Computed values

Calculations on the reaction Al* + 3 F* + Sn(acac)2(g) → Al vacancy + AlF2(acac)(g) + SnF(acac)(g) at a top Al atom (originally bonded to 3 F and 3 O) on fluorinated α-Al2O3 (0001) surface with an F coverage of 10.2 nm⁻² (reconstructed surface, 1.37 nm² cell) with HSE06-D3(BJ)//r2SCAN+rVV10 (remark: r2SCAN+rVV10 missed its lab check on which materials etch; the starting site has a lower form; the surface has many rebuilt forms, and lower ones may exist) yield an overall reaction energy per atom removed of 3.11 eV.

With r2SCAN+rVV10, we obtain for the reaction O(g) → O(surface) on O/RuAl(110) with 16.0 O atoms nm⁻² adsorbed on the originally clean surface (surface area of 1.00 nm² per cell) (remark: this method missed its lab check; a rebuilt layer, which a real surface needn't reach; r2SCAN+rVV10's magnetism here may be an artefact) a mean reaction energy (from zero up to this coverage) of -6.83 eV.

Calculations on Pd on Ti's site in rock-salt TiN (Fm-3m) with RPBE (remark: not checked against measurements) yield a relaxation volume of 5.6 Å³, a slope of the formation energy with tensile biaxial strain in the (001) plane (minimum over orientations) of -156 meV/%, a slope of the formation energy with tensile biaxial strain in the (001) plane (maximum over orientations) of -113 meV/%, a slope of the formation energy with tensile strain under uniaxial stress along [100] (minimum over orientations) of -81 meV/% and a slope of the formation energy with tensile strain under uniaxial stress along [100] (maximum over orientations) of -46 meV/%.

With r2SCAN on HSE06 geometries, we obtain for interstitial H adjacent to interstitial Fe in diamond cubic silicon (No. 227) (charge +2, spin 3/2, about Cs symmetry, nucleus: Si with 4 Si at 2.34 to 2.36 Å, 4.54 Å from the atom with the most spin) a net spin on the atom (in its Voronoi cell) of 0.014 electrons.

Calculations on the Σ3 (11 11 -7)/(-1 -1 17)[1-10] asymmetric tilt grain boundary in fcc Al with RPBE (remark: the same calculation in r2SCAN missed its lab check; a lower structure may exist) yield a grain boundary energy of 0.343 J/m².

Calculations on randomly located nitrogen interstitial defects (N_i) in tetragonal tungsten disilicide (WSi2) (No. 139) (5.8 defects per 100 lattice sites) with LDA on PBEsol geometries yield a density of states at the Fermi level of 0.15 states/(eV atom).

With r2SCAN+rVV10//rev-vdW-DF2, we obtain for *SiBrI2 → *SiBrI + *I on C54-TiSi2(111) (Si-terminated) (remark: not checked against measurements) a reaction energy (each species adsorbed separately) of -0.21 eV.

Calculations on the polar Pca2₁ phase of Hf0.5Zr0.5O2 with 12.5 cat.% Al and compensating vacancies on 3.12% of O sites ((001) film, equibiaxial strain 0%, one SQS realization, cell contents Hf14Zr14Al4O62) with DFT-PBEsol (remark: not checked against measurements; the polar phase is strongly distorted; a more distorted form of the stress-free polar phase is lower) yield a lattice constant a of 5.218 Å, a lattice constant b of 4.995 Å and a lattice constant c of 5.026 Å.

Calculations on the reaction AlCpI2* → AlI2* + (Cp)* on Al-terminated θ-CuAl2(001) with harmonic transition-state theory on RPBE//rev-vdW-DF2 (remark: an adsorbate has partly split) yield a log10 of the forward rate constant in s⁻¹ (200 °C) of 3.3, a log10 of the forward rate constant in s⁻¹ (300 °C) of 4.6 and a log10 of the forward rate constant in s⁻¹ (400 °C) of 5.5.

Calculations on the reaction [C4H9O3P]H* + HfCp(NMe2)3 → [C4H9O3P]Hf(C5H5)(NMe2)2* + HNMe2 (HfCp(NMe2)3 = (cyclopentadienyl)tris(dimethylamido)hafnium) at a full inhibitor layer of butylphosphonic acid (bound by BuPO3H2 + OH* → PC4H10O3* + H2O; 3.4 per nm²) on amorphous SiO2 with 4.1 OH per nm² (1.45 nm² cell) with rev-vdW-DF2//r2SCAN+rVV10 (remark: not checked against measurements; one patch of a glass that a learned potential made; the slab has a lower form; the top may be a constrained point on the way into the layer) yield a transition-state energy (relative to the separated reactants) of -0.20 eV.

With PBE0-D3(BJ), we obtain for the gas-phase reaction Zn(C2H5)(hfac) → Zn + CH3CH2OC(CF3)CHC(CF3)O (hfac: hexafluoroacetylacetonate) (remark: not checked against measurements) a reaction enthalpy at 298 K of 189.1 kJ/mol and a reaction entropy at 298 K and 1 bar of 111 J/(mol K).

Calculations on the gas-phase dissociative electron attachment e⁻ + RhF2Cl → RhF2⁻ + Cl with B2GP-PLYP-D3(BJ)//ωB97X-D3(BJ) (remark: not checked against measurements) yield a thermochemical threshold energy at 0 K of -0.66 eV.

With ωB97M-V//ωB97X-D3(BJ), we obtain for the gas-phase dissociative ionization e⁻ + Zn(SMe) → Zn + SMe⁺ + 2 e⁻ (remark: not checked against measurements) a thermochemical threshold energy at 0 K of 10.10 eV.

Calculations on thermal ALD of NiAl on Al/Ni-terminated NiAl(110) from Ni(tmeda)Cl2, then AlCl3, then H2 (doses: 10 Pa for 2 s then 100 Pa for 10 s then 100 Pa for 10 s, with 5 s purges, tmeda: tetramethylethylenediamine) with a mean-field microkinetic model on rev-vdW-DF2 (worse than guessing on published processes) (remark: this model missed its lab check; the model has no sink for the precursor's carbon, so any that stays limits growth; no growth of NiAl, with solid C favoured; that may be false, as this functional puts deposition too far uphill) yield a net Al growth per cycle (300 °C) of 0.00 atoms/nm² and a net Ni growth per cycle (300 °C) of 0.036 atoms/nm².

With HSE06 (partly with r2SCAN force constants) + T-matrix and Boltzmann transport, we obtain for Ca on Si's site in zinc-blende GeSi (F-43m) (ordered model, neutral, Ca relaxed off the site, 1e20 defects/cm³, 300 K, relaxation-time approximation) (remark: the same calculation in r2SCAN missed its lab check; rough, as its electronic state depends on the k-points; the real, disordered material conducts heat much less well; rough, as it relaxed to another structure than r2SCAN's; that move may be an artifact of one k-point; rough, as its distortion may be an artifact of one k-point) a phonon frequency (below which 50% of the heat is carried) of 1.2 THz and a phonon mean free path (below which 50% of the heat is carried) of 330 nm.

With RPBE//r2SCAN+rVV10, we obtain for the reaction benzotriazole → C6H4N3* + H* (by N-H scission) on bare ruthenium(0001) (A = 1.01 nm² per cell) (remark: r2SCAN+rVV10 missed its lab check on barriers) an activation barrier (from the adsorbed state) of 0.66 eV and a transition-state energy (relative to the separated reactants) of 0.45 eV.

With ωB97M-V//ωB97X-D3(BJ), we obtain for the protolytic ligand substitution of Al(CH3)3(g) with CH3CH(CH3)OH(g) that produces Al(CH3CH(CH3)O)(CH3)2(g) and releases CH4(g) a Eckart tunneling factor at the highest transition state (100 °C) of 1, a Eckart tunneling factor at the highest transition state (200 °C) of 1, a Eckart tunneling factor at the highest transition state (300 °C) of 1 and a Eckart tunneling factor at the highest transition state (400 °C) of 1.

With DFT-HSE06, we obtain for C replacing Si in beta-silicon nitride (ground-state structure at each charge state q) (remark: not checked against measurements) a change in formation energy at a hydrostatic volume change of -1.5% (charge 0) of -279 meV, a change in formation energy at a hydrostatic volume change of +1.5% (charge 0) of 269 meV, a change in formation energy at -2% biaxial strain in the (001) plane (charge 0) of -595 meV, a change in formation energy at +2% biaxial strain in the (001) plane (charge 0) of 532 meV, a change in formation energy at -1% strain under uniaxial stress along [100] in the most favourable orientation (charge 0) of -96 meV and a change in formation energy at +1% strain under uniaxial stress along [100] in the most favourable orientation (charge 0) of 66 meV.

With r2SCAN + defect scattering theory, we obtain for interstitial O in Al3V (I4/mmm) (D022 structure) (remark: not checked against measurements; only the initial slope, as a whole at.% may add far less) a residual resistivity in the dilute limit (averaged over directions) of 35.2 μΩ cm per at.%, a residual resistivity in the dilute limit (along a) of 18.4 μΩ cm per at.% and a residual resistivity in the dilute limit (along c) of 68.9 μΩ cm per at.%.

With r2SCAN + T-matrix and Boltzmann transport, we obtain for P replacing O in bixbyite indium oxide (No. 206) (defect charge +5, off-center P resembling an interstitial next to a vacancy, scattering by free carriers excluded, 1e20 defects per cm³) (remark: this method missed its lab check on dopants that give free carriers; the defect's scattering is probably a little low; rough, as an atom is too loosely held to be harmonic) a mean phonon-defect scattering rate from the force-constant change alone (0.5 THz) of 7.9 ns⁻¹, a mean phonon-defect scattering rate from the force-constant change alone (1 THz) of 170 ns⁻¹, a mean phonon-defect scattering rate from the force-constant change alone (1.5 THz) of 200 ns⁻¹, a mean phonon-defect scattering rate from the force-constant change alone (2 THz) of 140 ns⁻¹, a mean phonon-defect scattering rate from the force-constant change alone (3 THz) of 200 ns⁻¹ and a mean phonon-defect scattering rate from the force-constant change alone (4 THz) of 170 ns⁻¹.

Calculations on the intermediate in the aqueous cleavage of the Si-N bond of Si(OH)3-NHSi(OH)3 (a cluster model of silicon nitride) by acid hydrolysis with H3O⁺ (3 further explicit waters, etchant at 1 mol/L, associative path; at this point: adduct) with ωB97M-V/SMD//B3LYP-D4 yield a Si-N Wiberg bond order (bond to the leaving group) of 0.43, an intrinsic atomic orbital charge on the central Si of 1.87 e and an intrinsic atomic orbital charge on the leaving N of -0.96 e.

Calculations on the reaction Ta((CH3)3CN)(N(CH3)2)3(g) + 2 SiH3CH3(g) → TaSi2(s) + CH3C(CH2)CH3(g) + 1/3 CH3CHCH2(g) + 3 CH3NCH2(g) + HCN(g) + 13/2 H2(g) with ωB97M-V with measured sublimation enthalpies and rev-vdW-DF2's formation energy of the solid (remark: this method missed its lab check) yield a reaction enthalpy at 298 K of 5.74 eV.

With DFT (LDA), we obtain for the polar Pca2₁ phase of ZrO2 with 6.25 cat.% Sc and compensating vacancies on 1.56% of O sites (in-plane lattice fixed to the polar phase's (111) plane at -2% biaxial strain, most stable orientation of this phase, one Zr30Sc2O63 special quasirandom structure) (remark: not checked against measurements) an energy relative to the polar Pca21 film of -1.0 meV per formula unit.

With scalar-relativistic Hartree-Fock, we obtain for an isolated neutral Li–Bi atom pair (lowest state found, referenced to the free atoms) (remark: not checked against measurements; lacks spin-orbit coupling, which matters here) an interaction energy (2.2 Å apart) of 0.303 eV and an interaction energy (2.4 Å apart) of -0.236 eV.

Calculations on gaseous SiF3O (name: trifluorosiloxy radical) with ωB97M-V//ωB97X-D3(BJ) (remark: not checked against measurements) yield a vertical ionization energy of 13.66 eV, a vertical electron affinity of 3.63 eV, an adiabatic electron affinity of 4.40 eV and an anion vertical detachment energy of 5.14 eV.

Calculations on one Ag atom on free-standing monolayer 1H-MoSe2 with one Se vacancy in the upper face (where it lands from below) with r2SCAN+rVV10 yield a Bader charge of Ag of 0.46 e, a Hirshfeld moment of Ag of 0.00 μB, a net spin moment of 1 μB and a shortest Ag-Se distance of 2.71 Å.

Calculations on the aqueous conversion of [In(C2H3N3)(H2O)5]³⁺ (octahedral, singlet, ligand bound by 1 ring N, protonated at ring N) to [In(C2H3N3)(H2O)6]³⁺ (pentagonal bipyramidal, singlet, ligand bound by 1 ring N, protonated at ring N) (balanced by liquid water; ligand, in any protonation state: 1,2,4-triazole) with ωB97M-V/SMD//B3LYP-D4 with no outer waters (remark: not checked against measurements) yield a standard Gibbs energy change at 25 °C of 8.4 kJ/mol.

Calculations on the gas-phase reaction [Zn(OH)2]2 → 2 Zn(OH)2 with r2SCAN-D4//PBE0-D3(BJ) (remark: not checked against measurements) yield a dissociation enthalpy at 298 K of 144.7 kJ/mol.

Calculations on an isolated neutral Cu–Cs atom pair (lowest-energy electronic solution found, head-on encounter, energy as E_CM) with scalar-relativistic LDA (remark: not checked against measurements) yield a distance of closest approach (at 1 eV) of 1.924 Å, a distance of closest approach (at 3 eV) of 1.806 Å, a distance of closest approach (at 10 eV) of 1.599 Å, a distance of closest approach (at 30 eV) of 1.366 Å, a distance of closest approach (at 100 eV) of 1.098 Å and a distance of closest approach (at 300 eV) of 0.874 Å.

With DFT-PBEsol, we obtain for an atomic S adsorbate on the (100)-oriented surface of cubic copper (Cu) (No. 225) (unreconstructed vicinal (9 -1 1) surface, steps along [011], terrace width 11.4 Å, one S per 7.6 Å of step length, S at a step site, bound to 2 step-edge and 1 step-foot Cu atoms) a height above the unrelaxed step edge of 0.44 Å, an offset from the unrelaxed step edge towards the lower terrace of 1.67 Å and a shortest S-Cu distance of 2.20 Å.

With harmonic transition-state theory on r2SCAN+rVV10//rev-vdW-DF2, we obtain for Ta(NH)Cl2* isomerization to Ta(HCl)NCl* on ε-TaN(10-11) (N termination) (remark: the same calculation in rev-vdW-DF2 missed its lab check on barriers; only an estimate, as no saddle converged; further bonds break past the saddle) a log10 of the forward rate constant in s⁻¹ (200 °C) of -14.4, a log10 of the forward rate constant in s⁻¹ (300 °C) of -9.5, a log10 of the forward rate constant in s⁻¹ (400 °C) of -6.0 and a log10 of the backward rate constant in s⁻¹ (300 °C) of 11.4.

With r2SCAN on r2SCAN+rVV10 geometries, we obtain for a surface Zn atom (bonded to 3 O, and to Cl of the adsorbate; 1.6 Å below the adsorbate-free surface's top heavy atom) beside intact adsorbed TiCl4 on clean amorphous InGaZnO4 surface (0.86 nm⁻² coverage) (remark: one small patch, and a learned potential made the glass) a Bader charge of Zn (ground state) of 1.25 e and a Bader charge of Zn (with the core hole, counting its charge) of 1.83 e.